| crystal | space group | system | theory | remark | result |
|---|---|---|---|---|---|
| a rearranged form of bare C54-TiSi2(001), after adsorbing 5.1 Cl per nm² | - | 1.57 nm² cell | r2SCAN+rVV10 | a rebuilt layer, which a real surface needn't reach | vacuum level relative to the Fermi level 5.88 eV; change in surface work function compared with the surface before modification 1.38 eV |
| gold | Fm-3m, No. 225 | freestanding 0.48 nm thick membrane with (111) surface orientation, made, number of atomic layers N = 2 | PBEsol on rescaled r2SCAN geometries | this method missed its lab check on elements' work functions | workfunction ϕ 5.51 eV |